Calculated properties

| Compound | Symmetry | Case | Theory | Remark | Result |
|---|---|---|---|---|---|
| Sc2SiS | Cmcm, #63 | - | r2SCAN+rVV10 | - | density of states within about 0.4 eV of the Fermi level 0.478 states/eV per atom |
| Ba2Zn3In4Sn | P-4m2, #115 | neutral Zn-on-In antisite (ZnIn) (site 2 of 3), 30-atom cell | PBEsol | - | density of states within about 0.4 eV of the Fermi level 0.387 states/eV per atom |
| La2MoO6 | P21/c, #14 | neutral interstitial La (La(i)), 36-atom cell | HSE06 | doubtful: two programs disagree under PBEsol | calculated gap between filled and empty levels 1.760 eV |
| CuAsO4(100) surface | I41md, #109 | 9.5 Å film | PBEsol | - | surface energy 0.4 J/m² |